According to rSCAN, Cu2I4BrCl (Pm) (remark: doubtful: it includes the strain energy of another functional's geometry) has a mixing energy relative to CuI2Br and CuI2Cl in the P21/m structure of 1.973 meV atom⁻¹.